Hg2SSe (P3m1, #156), (11-20) surface, 6.4 Å film | DFT-PBE | CBM depth below vacuum 4.35 eV
gamma-stannous fluoride (P41212, #92), (0 0 1) surface, 10.2 Å film | PBE0@PBE | CBM depth below vacuum 1.97 eV
LiGaSe2 (LGSe) (R3m, #160), (11-20) surface, 4.1 Å film | r2SCAN+D3(BJ) | CBM depth below vacuum 3.54 eV
Zn2SSe (R3m, #160), (11-20) surface, 5.8 Å film | PBE+D3(BJ) | CBM depth below vacuum 3.61 eV
CdHgSTe (R3m, #160), (11-20) surface, 8.7 Å film | DFT-PBE | CBM depth below vacuum 4.40 eV
rucklidgeite (PbBi2Te4), 2D sheet, 1 layer | rev-vdW-DF2 | CBM depth below vacuum 4.54 eV
PbSnBr4 (C2/m, #12), 2D sheet, 2 layers | rev-vdW-DF2 | CBM depth below vacuum 4.48 eV
orthorhombic zinc silicon nitride, (1 0 0) surface, 10.5 Å film | PBE+D3(BJ) | CBM depth below vacuum 3.46 eV